At the LAK level, a 2D sheet of MoSSe shows a theoretical smallest direct gap of 1.677 eV.
At the HSE06@PBE level, Hf3SnO8 in Pmm2 (+2% uniaxial strain along [100]) shows a theoretical smallest direct gap of 4.178 eV.
At the r²SCAN0 level, BaTiO3 in Amm2 shows a theoretical smallest direct gap of 5.463 eV. When BaTiO3 (tetragonal, P4mm) is measured, the smallest direct gap is 3.05 eV (single crystal, 298 K, from k^2 extrapolation, optical absorption edge).
According to PBE, CaMgB8 in Pmn2_1 (-1% biaxial strain in the (001) plane) (remark: doubtful: the gap is so narrow that the bands may be crossed or inverted) has a theoretical smallest direct gap of 1.229 eV.
At the HSE06 level, Rb2Pd3Se4 in Fddd (+1% uniaxial strain along [010], other dimensions held) shows a theoretical smallest direct gap of 1.890 eV.
At the LDA level, CdPtF6 in R-3m shows a theoretical smallest direct gap of 2.266 eV.
According to HSE06@PBE, WMo3Te8 in Pmm2 (+1.6% biaxial strain in the (010) plane, other dimensions held) has a theoretical smallest direct gap of 1.329 eV.
At the r²SCANh level, GeSc2Se2Te2 in Imm2 (-1% biaxial strain in the (001) plane) shows a theoretical smallest direct gap of 0.934 eV.